DFT results

An O atom (bonded to 2 In and 2 Zn; 3.19 Å from the defect) at an O vacancy (charge 0; the missing O was bonded to 2 In and 1 Zn; nearest metals Zn at 1.7 Å, In at 2.1 Å, In at 2.5 Å, Zn at 2.7 Å and In at 3.0 Å) in a-InZnO (In:Zn = 5:1) was studied in LAK on r2SCAN geometries (remark: such values missed their lab check; a learned potential made the glass; it may ionize in a larger cell), where its quadrupole coupling C_Q of ¹⁷O equals -2.92 MHz.

the gas-phase dissociation NbF5(NCMe) → NbF4(NCMe) + F (NCMe: acetonitrile) was studied in B2GP-PLYP-D3(BJ)//ωB97X-D3(BJ) (remark: not checked against measurements), where its bond dissociation energy at 0 K equals 5.34 eV.

Within harmonic transition-state theory on rev-vdW-DF2, the reaction CH3NH* → CH3N* + H* on Al/Ru-terminated RuAl(110) (remark: this method missed its lab check on barriers) is found to have a log10 of the forward rate constant in s⁻¹ (200 °C) of 8.2, a log10 of the forward rate constant in s⁻¹ (300 °C) of 9.1, a log10 of the forward rate constant in s⁻¹ (400 °C) of 9.7 and a log10 of the backward rate constant in s⁻¹ (300 °C, per site at unit coverages) of 0.9.

An O atom (bonded to 3 Ga; 2.57 Å from the defect) at an O vacancy holding one H (charge -1; as H on metal; the missing O was bonded to 2 Ga and 1 Zn; nearest metals Ga at 1.4 Å, Ga at 1.8 Å, Zn at 2.8 Å, Ga at 3.2 Å and Ga at 3.3 Å) in a-GaZnO (Ga:Zn = 5:1) was studied in LAK on r2SCAN geometries (remark: such values missed their lab check; a learned potential made the glass; metals trap two of the electrons), where its quadrupole coupling C_Q of ¹⁷O equals 6.05 MHz.

Within rev-vdW-DF2, the band of the in-plane vibration of H bonded to three Mo (mixed with the up-and-down vibration of H bonded to three Mo; the higher in wavenumber of 2 such; one mode per cell) at the reacting site before the step Br* + H* → HBr (earlier: HBr dissociates at a bond to H) on pristine Mo(110) slab (cell area 1.1 nm²) (remark: not checked against measurements) is found to have an infrared intensity (per cell, field normal to the surface) of 0.5 km/mol.

OH⁻-induced Ge-H bond rupture in the GeH2(GeH3)-H germanium cluster, with N(CH3)4⁺, in water (adduct-free direct pathway, 1 M etchant as a preformed complex, 3 added explicit waters) was studied in ωB97M-V/SMD//B3LYP-D4 (remark: this method missed its lab check; the change with temperature is unreliable; rough, as its top isn't a saddle; ωB97M-V's barriers for Ge and SiGe are far above those from measured etch rates), where its Gibbs energy barrier at 80 °C (largest rise from the reactants or any minimum reached first) equals 119.1 kJ/mol and its log10 of the Eyring rate per bond in s⁻¹ (80 °C, 1 mol/L of preassociated etchant) equals -4.8.

A Ge atom (bonded to 1 P at 2.40 Å and 3 Ge at 2.44 to 2.47 Å; bonded to the added P; 1.9 Å into the Ge from the interface) at a Ge dangling bond (backed by two Ge and one O) with P in place of the Ge (charge 0; 0.3 Å into the Ge from the interface) in a stack of HfO2/Ge(001) was studied in r2SCAN ΔSCF on HSE06 geometries (remark: atoms' shifts narrowly missed their lab check; one small model of the interface; includes a wider rearrangement of the stack), where its core-level Ge 2p binding-energy shift (relative to the same atom without the defect) equals 0.05 eV.

Calcium impurity atoms dissolved in cubic TiN (titanium nitride) in Fm-3m, No. 225 (chemical potentials bounded by the elemental phases or spontaneous vacancy formation, competing compounds not considered) was studied in optB86b-vdW on r2SCAN geometries (remark: the same calculation in r2SCAN missed its lab check), where its equilibrium activation energy of diffusion by Ti vacancies, from its most stable site (Ti-rich) equals 6.23 eV and its equilibrium activation energy of diffusion by Ti vacancies, from its most stable site (N-rich) equals 3.71 eV.

An O atom (bonded to 3 In and 1 Zn; 3.57 Å from the defect) at interstitial H (charge +1; as a hydroxyl; nearest metals Zn at 2.3 Å, Zn at 2.5 Å, In at 2.7 Å, In at 2.7 Å and In at 2.7 Å) in amorphous In-Zn oxide (In:Zn = 1:2) was studied in DFT-r2SCAN (remark: not checked against measurements; a learned potential made the glass; without the cell's charged background, about 0.2 eV higher per unit of positive charge; with the core hole its sign may differ), where its initial-state O 1s binding-energy shift (relative to its element's mean in the defect-free film) equals 0.38 eV and its initial-state O 1s binding-energy shift (relative to the same atom without the defect) equals 0.13 eV.

Randomly placed Al vacancies in Ti3Al in P63/mmc (6.2 per 100 lattice sites, or 25% of the Al sites) was studied in DFT-PBEsol (remark: the lattice partly rebuilt itself on relaxing; a cell changed shape, which a film might not allow; not fully relaxed), where its typical distance from Al to the nearest Al equals 3.93 Å, its typical distance from Al to the nearest Ti equals 2.76 Å and its typical distance from Ti to the nearest Ti equals 2.75 Å.

Within DFT-r2SCAN, an In atom (bonded to 4 O; to 5 O without the defect; 2.35 Å from the defect) at an O vacancy (charge +2; the missing O was bonded to 3 In and 1 Zn; nearest metals In at 2.3 Å, In at 2.4 Å, In at 2.7 Å, Zn at 2.8 Å and Zn at 3.2 Å) in amorphous In-Zn oxide (In:Zn = 1:5) (remark: such values missed their lab check, which had only other elements; a learned potential made the glass) is found to have a quadrupole coupling C_Q of ¹¹⁵In of -182 MHz and a field-gradient asymmetry η of 0.39.

layered hexagonal (held flat) AlN with Mg on 25% of the cation sites and Hf on 25% of the cation sites, with the dopants confined to every second basal plane (unstrained Al24Mg12Hf12N48 supercell) was studied in DFT-PBEsol (remark: not checked against measurements), where its lattice constant a equals 3.496 Å and its lattice constant c equals 4.347 Å.